Calculated properties

CaCu2AlS4 (space group I-42m, no. 121), Cd_Al center, 1/4 substitution / DFT-r2SCAN / a-axis length 6.349 Å / unit-cell edge length c 7.541 Å / average bond length at the dopant site (4 nearest neighbors) 2.483 Å / change in cell volume per atom 1.122 %
Hf3Ru4Fe (space group P4/mmm, no. 123), Ru_Hf^0 center (8-fold site), 32-atom supercell / DFT-PBEsol / D(E) averaged from about 0.4 eV below to about 0.4 eV above EF 0.641 states/eV per atom / spin polarisation near the Fermi level -2.76 % / total spin magnetic moment of the cell 17.28 μ_B / maximum local spin moment 3.190 μ_B
MoIr2Rh4Ga (space group P4/mmm, no. 123) / vdW-DF-cx / D(E) averaged from about 0.4 eV below to about 0.4 eV above EF 0.701 states/eV per atom
Sc2PAs (space group P4/mmm, no. 123) / HISS / D(E) averaged from about 0.4 eV below to about 0.4 eV above EF 0.055 states/eV per atom
Pd6Zn2B (space group Fm-3m, no. 225), (111)-oriented surface, slab thickness = 18.3 Å / BEEF-vdW / workfunction 5.0 eV
Sr3Rh4Zn2, (001) film, about 8 Å thick (on the ordered crystal's own axes), with Pt for the outermost Rh / WC+SOC / workfunction 2.8 eV
Ta5Rh (space group Cmmm, no. 65) / PET-MAD-S 1.6 (machine-learned potential) / wavenumber of the lowest-lying optical phonon at the Brillouin zone centre (negative if imaginary) 84.82 1/cm
Rh2AgGa2 (space group P4/mbm) / DFT-r2SCAN / a-axis length 7.125 Å / unit-cell edge length c 2.909 Å
GdGa2 (space group P6/mmm, no. 191), (11-20)-oriented surface, slab thickness = 4.2 Å / PBEsol+SOC / γ_surf 1.4 J/m²
TiMoSeTe3 (space group P3m1, no. 156), V_Se^0 center (site 1 of 2), 36-atom supercell, elemental reference states / MACE-MPA-0 (machine-learned potential) (remark: doubtful: it includes the strain energy of another functional's geometry) / formation energy E_f 2.1 eV
Mn6InGa3Al2 (space group Cm, no. 8) / DFT-r2SCAN / V/N 15 Å3/atom
Sn3Ge5 (space group P-43m, no. 215) / AM05 / D(E) averaged from about 0.4 eV below to about 0.4 eV above EF 0.078 states/eV per atom
GdAgCu4 (space group F-43m, no. 216), V_Cu^0 center, 24-atom supercell / DFT-r2SCAN / D(E) averaged from about 0.4 eV below to about 0.4 eV above EF 0.450 states/eV per atom / spin polarisation near the Fermi level -5.18 % / total spin magnetic moment of the cell 29.62 μ_B / maximum local spin moment 7.147 μ_B
Zr3GeN (space group Cmcm), Hf substituting for Zr (14-fold site), 1 in 18 / DFT-r2SCAN / substitution energy E_sub 0.1 eV
α-ferrous sulfate, V_Fe^0 center, 36-atom supercell, elemental reference states / DFT-HSE06 (remark: doubtful: it includes the strain energy of another functional's geometry) / formation energy E_f 4.1 eV
Y4SeS2 (space group R-3m, no. 166), (10-11)-oriented surface, slab thickness = 16.6 Å / DFT-HSE06 (remark: doubtful: it includes the strain energy of another functional's geometry) / γ_surf 1.1 J/m²
Sn2GeSiO8 (space group C2, no. 5) / DFT-r2SCAN / calculated max. energy gap near EF 3.230 eV / calculated occupied-unoccupied gap 3.230 eV
corundum-type Ti2O3 (space group R-3c) / rev-vdW-DF2 / D(E) averaged from about 0.4 eV below to about 0.4 eV above EF 0.609 states/eV per atom
Co4Pd (space group P-3m1, no. 164) / DFT (LDA) (remark: doubtful: it includes the strain energy of another functional's geometry) / enthalpy of formation 0.1 eV atom⁻¹
InGa3AlN5 (space group Imm2, no. 44), V_In^0 center, 50-atom supercell / HISS (remark: doubtful) / calculated max. energy gap near EF 1.280 eV
Nb6Mo5Cu (space group Immm, no. 71), (001)-oriented surface, slab thickness = 13.5 Å / BEEF-vdW (remark: doubtful: it includes the strain energy of another functional's geometry) / γ_surf 2.7 J/m²
NiBi4 (space group P4/nbm, no. 125), (100)-oriented surface, slab thickness = 6.5 Å / DFT-HSE06 / calculated Eg 0.0 eV
HRhS2 (space group Pmn21) / HSE06+D3 / calculated Eg 1.4 eV
Ca2CuGe2 (space group C2/m) / DFT-PBEsol / wavenumber of the lowest-lying optical phonon at the Brillouin zone centre (negative if imaginary) 82.44 1/cm